* ytterbium cadmium antimonide Yb2CdSb2 (Cmc2_1, orthorhombic): r2SCAN+rVV10 ⟨q_Bader⟩(Yb) 1.34 e, ⟨q_Bader⟩(Cd) 0.06 e, ⟨q_Bader⟩(Sb) -1.37 e
* Ba2PbUS6 (C2/m): r2SCAN+rVV10 ⟨V_Bader⟩(Ba) 28.6 Å³, ⟨V_Bader⟩(Pb) 22.6 Å³, ⟨V_Bader⟩(U) 17.1 Å³, ⟨V_Bader⟩(S) 30.8 Å³
* Rb-K-Zn-Pb compound RbK3Zn2Pb2 (Pm, monoclinic): r2SCAN Rb 4p electron count per atom (filled states) 6.0, mean energy of the filled rubidium 4p states measured from the valence band edge -12.62 eV, K 3p electron count per atom (filled states) 6.0, mean energy of the filled potassium 3p states measured from the valence band edge -15.47 eV, Zn 3d electron count per atom (filled states) 10, mean energy of the filled zinc 3d states measured from the valence band edge -7.18 eV
* Sr3V2O6 (P-1): r2SCAN+U shifted to the HSE06 gap calculated optical absorption onset relative to E_g 0.14 eV, threshold energy for direct absorption of 10 per micrometer 2.74 eV, optical absorption coefficient for vertical transitions at a wavelength of 589 nm 0.00 per μm, ideal solar cell efficiency η (thickness L = 0.5 μm, direct absorption) 9.0 %
* YScMg2 (P4/mmm): r2SCAN shear modulus G 22.3 GPa, E-modulus 58.0 GPa, Poisson's ratio 0.30, mass density 2.97 g/cc, bulk modulus of elasticity 48.2 GPa, universal anisotropy factor A_U 8.7
* EuPdSbO6 (P-31c, trigonal), 151Eu Mössbauer spectrum: r2SCAN Eu IS vs. EuF3 0.9 mm/s
* Ti3SiCN (P-3m1): r2SCAN spectral width of the hyperbolic regime 0.00 eV, interband ε_2 averaged over 800–2500 nm 45
* lanthanum gold oxide LaAu2O4 (I4_1/a, tetragonal): r2SCAN shifted to the HSE06 gap long-wavelength refractive index 2.51, clamped-ion dielectric permittivity ε(∞) 6.29, RI at 589 nm 2.63, static electronic birefringence 0.159, optical birefringence at 589 nm 0.761, threshold energy for direct absorption of 1 per micrometer 1.91 eV
* Sr4Ge2Bi5 (P2/m): r2SCAN+rVV10 ⟨q_Bader⟩(Sr) 1.37 e, ⟨q_Bader⟩(Ge) -0.91 e, ⟨q_Bader⟩(Bi) -0.73 e
* RbNiAsBr6 (P312, trigonal): r2SCAN+U+rVV10 valence band effective density of states N_v at 300 K 8.2e+20 per cm³, energy separation to the next valence band of the same spin 0.25 eV, energy separation between the spin-up and spin-down valence-band maxima 0.05 eV
* Na3Tl3PuBr8 (R-3m): r2SCAN+rVV10 formation energy per atom -1.43 eV/atom
* Rb3UPu2S6 (C2/m): r2SCAN+rVV10 Rb 4p electron count per atom (filled states) 6.0, mean energy of the filled rubidium 4p states measured from the valence band edge -12.19 eV, U 6d electron count per atom (filled states) 2.1, U 5f electron count per atom (filled states) 3.0, mean energy of the filled uranium 5f states measured from the valence band edge -0.59 eV, Pu 6d electron count per atom (filled states) 1.9
* Hf-Au compound HfAu5 (C2/m, monoclinic): r2SCAN λ_dip (reflectance) 500 nm, reflectance at the dip 45 %
* Sc-Pt-Ag compound ScPtAg (Cmcm, orthorhombic): r2SCAN imaginary dielectric function ε_2 (interband only) at 3 eV 8.4, imaginary dielectric function ε_2 (interband only) at 5 eV 11
* FeN2F2 (C2/m, monoclinic): r2SCAN+rVV10 shifted to the HSE06 gap threshold energy for direct absorption of 1 per micrometer 4.46 eV, calculated optical absorption onset relative to E_g 0.22 eV, threshold energy for direct absorption of 10 per micrometer 7.60 eV, optical absorption coefficient for vertical transitions at a wavelength of 589 nm 0.00 per μm, ideal solar cell efficiency η (thickness L = 0.5 μm, direct absorption) 0.0 %
* Pt3BiSbSe2 (C2/m, monoclinic): r2SCAN calculated E_gap with SO coupling 0.00 eV
* Ca-Cu-Sn compound Ca2Cu2Sn (C2/c, monoclinic): r2SCAN imaginary dielectric function ε_2 (interband only) at 3 eV 7.1, imaginary dielectric function ε_2 (interband only) at 5 eV 6.0
* magnesium zinc titanium oxide MgZnTi2O6 (R3, rhombohedral): r2SCAN E(VB) − E(VB−1) 0.00 eV
* CsPt(HF2)F4 (C2, monoclinic): r2SCAN cell volume per atom 16.6 Å³/atom
* La-Mg-Pd-Sn compound LaMg2Pd2Sn2 (R-3m, rhombohedral): r2SCAN imaginary dielectric function ε_2 (interband only) at 0.5 eV 50, imaginary dielectric function ε_2 (interband only) at 0.75 eV 43, imaginary dielectric function ε_2 (interband only) at 1 eV 22, imaginary dielectric function ε_2 (interband only) at 1.25 eV 13, imaginary dielectric function ε_2 (interband only) at 1.5 eV 9.0, imaginary dielectric function ε_2 (interband only) at 2 eV 9.8
* Cu-Pt-Sn compound Cu2PtSn (Pmmn, orthorhombic): r2SCAN nearest-neighbour Cu–Cu distance 2.62 angstrom, minimum copper–platinum bond distance d_min 2.70 angstrom, minimum platinum–tin bond distance d_min 2.73 angstrom
* La-Cu-Ag-Sn compound La2CuAg3Sn4 (P-4m2, tetragonal): r2SCAN volume-specific absorption cross-section σ_abs/V of a small sphere in H₂O (400–700 nm) 16 μm²/μm³, volume-specific absorption cross-section σ_abs/V of a small sphere in H₂O (700–1350 nm) 6.3 μm²/μm³
* RbNiSbF6 (P3, trigonal): r2SCAN+U Rb 4p electron count per atom (filled states) 6.0, mean energy of the filled rubidium 4p states measured from the valence band edge -8.33 eV, Ni 3d electron count per atom (filled states) 8.1, mean energy of the filled nickel 3d states measured from the valence band edge -2.36 eV, Sb 5s electron count per atom (filled states) 1.7, mean energy of the filled antimony 5s states measured from the valence band edge -5.54 eV
* lutetium nickel oxide LuNi7O12 (Im-3, cubic): r2SCAN+U ω_p 2.61 eV, root-mean-square Fermi velocity 3.93 ×10⁵ m/s, λ × ρ_0 31.1 ×10⁻¹⁶ Ω m², transport spin polarization 100 %